* monoclinic InB$_5$P$_3$As$_3$ in Cm, #8, neutral boron vacancy defect (Vac$_\text{B}$) (site 2 of 5), 36-atom cell: r²SCAN average outward displacement of the defect's nearest neighbors -0.156 Å, maximum host-atom displacement Δr$_{max}$ 0.879 Å
* trigonal Cd$_4$HgZnSe$_6$ in P3m1, #156, neutral cadmium-on-mercury antisite defect (Cd$_\text{Hg}$), 48-atom cell: r²SCAN average outward displacement of the defect's nearest neighbors -0.018 Å, maximum host-atom displacement Δr$_{max}$ 0.023 Å
* monoclinic Ga$_7$AlN$_6$P$_2$ in Cm, #8, neutral aluminum-on-gallium antisite defect (Al$_\text{Ga}$) (site 6 of 7), 32-atom cell: r²SCAN average outward displacement of the defect's nearest neighbors -0.031 Å, maximum host-atom displacement Δr$_{max}$ 0.041 Å
* tetragonal FeCo$_4$Al$_5$ in P4/mmm, #123, neutral aluminum vacancy defect (Vac$_\text{Al}$) (site 2 of 3), 40-atom cell: GGA-PBEsol average outward displacement of the defect's nearest neighbors -0.095 Å, maximum host-atom displacement Δr$_{max}$ 0.160 Å
* tetragonal Ca$_2$Pd$_4$InSb$_3$ in P-4m2, #115, neutral antimony vacancy defect (Vac$_\text{Sb}$) (4-fold site), 30-atom cell: r²SCAN average outward displacement of the defect's nearest neighbors 0.103 Å, maximum host-atom displacement Δr$_{max}$ 0.152 Å
* rhombohedral MgCdZn$_4$S$_6$ in R3m, #160, neutral zinc-on-cadmium antisite defect (Zn$_\text{Cd}$), 48-atom cell: r²SCAN average outward displacement of the defect's nearest neighbors -0.154 Å, maximum host-atom displacement Δr$_{max}$ 0.203 Å
* Zr3SeTe5 in P3m1, neutral Te vacancy (site 5 of 5), 36-atom cell: rVV10 average outward displacement of the defect's nearest neighbors 0.070 Å, maximum host-atom displacement Δr$_{max}$ 0.072 Å
* rhombohedral Y$_2$CoNiO$_6$ in R-3, #148, neutral cobalt vacancy defect (Vac$_\text{Co}$), 40-atom cell: r²SCAN average outward displacement of the defect's nearest neighbors 0.181 Å, maximum host-atom displacement Δr$_{max}$ 0.679 Å
* hexagonal HfZr$_5$N$_6$ in P-6m2, #187, neutral zirconium-on-hafnium antisite defect (Zr$_\text{Hf}$), 48-atom cell: r²SCAN average outward displacement of the defect's nearest neighbors 0.021 Å, maximum host-atom displacement Δr$_{max}$ 0.022 Å
* monoclinic ordered ZnS$_{0.5}$Se$_{0.5}$ in Cm, #8, neutral sulfur vacancy defect (Vac$_\text{S}$) (site 2 of 3), 36-atom cell: HSE06 average outward displacement of the defect's nearest neighbors -0.197 Å, maximum host-atom displacement Δr$_{max}$ 0.596 Å
* monoclinic CoPtGe$_2$ in P2$_1$/m, #11, neutral germanium vacancy defect (Vac$_\text{Ge}$) (6-fold site), 32-atom cell: r²SCAN average outward displacement of the defect's nearest neighbors 0.020 Å, maximum host-atom displacement Δr$_{max}$ 0.123 Å
* monoclinic Sc$_2$C$_3$N$_6$ in C2/m, #12, neutral nitrogen vacancy defect (Vac$_\text{N}$) (site 1 of 3), 33-atom cell: r²SCAN average outward displacement of the defect's nearest neighbors -0.270 Å, maximum host-atom displacement Δr$_{max}$ 0.321 Å
* trigonal SrPb$_2$Te$_3$ in P-3m1, #164, neutral tellurium vacancy defect (Vac$_\text{Te}$) (next to 3 Pb and 3 Sr), 24-atom cell: HSE06 average outward displacement of the defect's nearest neighbors -0.086 Å, maximum host-atom displacement Δr$_{max}$ 0.333 Å
* AgRh5Se8 in I-4m2, neutral Rh vacancy (6-fold site), 28-atom cell: r²SCAN average outward displacement of the defect's nearest neighbors 0.013 Å, maximum host-atom displacement Δr$_{max}$ 0.178 Å
* monoclinic HfTiMo$_2$N$_2$ in Pm, #6, neutral titanium-on-hafnium antisite defect (Ti$_\text{Hf}$), 24-atom cell: r²SCAN average outward displacement of the defect's nearest neighbors -0.051 Å, maximum host-atom displacement Δr$_{max}$ 0.054 Å
* orthorhombic PdCu$_2$Se$_4$ in Imma, #74, neutral selenium-on-palladium antisite defect (Se$_\text{Pd}$), 28-atom cell: r²SCAN average outward displacement of the defect's nearest neighbors 0.120 Å, maximum host-atom displacement Δr$_{max}$ 0.130 Å
* Ag4SnSe5 in I4/m, neutral Se-on-Ag antisite, 40-atom cell: r²SCAN average outward displacement of the defect's nearest neighbors 0.015 Å, maximum host-atom displacement Δr$_{max}$ 0.141 Å
* Ge2Si13C in Cm, neutral Si vacancy (site 10 of 13), 32-atom cell: GGA-PBEsol (remark: doubtful: a label or description may not fit the structure that was computed) average outward displacement of the defect's nearest neighbors -0.565 Å
* trigonal ordered MoS$_{1.25}$Se$_{0.75}$ in P3m1, #156, neutral selenium-on-sulfur antisite defect (Se$_\text{S}$) (site 1 of 5), 36-atom cell: r2SCAN+D3(BJ) (remark: doubtful: the result may have an error that comes from the set-up or the analysis) average outward displacement of the defect's nearest neighbors 0.045 Å
* tetragonal TaNi$_7$As$_2$ in I4/mmm, #139, neutral tantalum-on-nickel antisite defect (Ta$_\text{Ni}$) (12-fold site), 50-atom cell: r²SCAN average outward displacement of the defect's nearest neighbors 0.089 Å, maximum host-atom displacement Δr$_{max}$ 0.138 Å
* tetragonal In$_2$Al$_3$PAs$_4$ in I-4m2, #119, neutral indium-on-aluminum antisite defect (In$_\text{Al}$) (next to 4 As), 30-atom cell: r²SCAN average outward displacement of the defect's nearest neighbors 0.146 Å, maximum host-atom displacement Δr$_{max}$ 0.146 Å
* orthorhombic TiCoAl$_4$ in Amm2, #38, neutral titanium vacancy defect (Vac$_\text{Ti}$), 36-atom cell: r²SCAN average outward displacement of the defect's nearest neighbors -0.056 Å, maximum host-atom displacement Δr$_{max}$ 0.280 Å
* tetragonal MgTaRh$_2$ in I4/mmm, #139, neutral magnesium vacancy defect (Vac$_\text{Mg}$), 32-atom cell: r²SCAN average outward displacement of the defect's nearest neighbors -0.035 Å, maximum host-atom displacement Δr$_{max}$ 0.107 Å
* hexagonal ordered NbS$_{0.5}$Se$_{1.5}$ in P-6m2, #187, neutral selenium vacancy defect (Vac$_\text{Se}$) (site 3 of 3), 36-atom cell: r2SCAN+D3(BJ) average outward displacement of the defect's nearest neighbors 0.254 Å, maximum host-atom displacement Δr$_{max}$ 0.597 Å
* tetragonal Pd$_2$Ni in I4/mmm, #139, neutral palladium vacancy defect (Vac$_\text{Pd}$), 27-atom cell: r²SCAN average outward displacement of the defect's nearest neighbors -0.044 Å, maximum host-atom displacement Δr$_{max}$ 0.049 Å
* monoclinic Pb$_3$Zn$_2$S$_5$ in Cm, #8, neutral sulfur vacancy defect (Vac$_\text{S}$) (site 1 of 5), 30-atom cell: r²SCAN average outward displacement of the defect's nearest neighbors 0.841 Å, maximum host-atom displacement Δr$_{max}$ 0.863 Å
* monoclinic Pb$_7$S$_3$Se$_4$ in C2/m, #12, neutral selenium-on-sulfur antisite defect (Se$_\text{S}$) (site 2 of 2), 42-atom cell: HSE06 average outward displacement of the defect's nearest neighbors 0.058 Å, maximum host-atom displacement Δr$_{max}$ 0.059 Å
* monoclinic Ta$_6$W$_5$Al in C2/m, #12, neutral tantalum vacancy defect (Vac$_\text{Ta}$) (next to 2 Al, 6 Ta and 6 W), 24-atom cell: r²SCAN average outward displacement of the defect's nearest neighbors -0.040 Å, maximum host-atom displacement Δr$_{max}$ 0.184 Å
* Ag6Al in R-3, neutral Al vacancy, 28-atom cell: r²SCAN average outward displacement of the defect's nearest neighbors -0.007 Å, maximum host-atom displacement Δr$_{max}$ 0.018 Å
* cubic Fe$_7$Pt in Im-3m, #229, neutral iron vacancy defect (Vac$_\text{Fe}$) (next to 8 Fe), 32-atom cell: r²SCAN average outward displacement of the defect's nearest neighbors -0.087 Å, maximum host-atom displacement Δr$_{max}$ 0.088 Å
* monoclinic Hg$_3$S$_2$Se in Cm, #8, neutral selenium vacancy defect (Vac$_\text{Se}$), 36-atom cell: r²SCAN average outward displacement of the defect's nearest neighbors -0.125 Å, maximum host-atom displacement Δr$_{max}$ 0.938 Å
* CeAgAs2 in P4/nmm, neutral Ag-on-As antisite (next to 4 Ag and 4 Ce), 32-atom cell: GGA-PBEsol average outward displacement of the defect's nearest neighbors 0.031 Å, maximum host-atom displacement Δr$_{max}$ 0.069 Å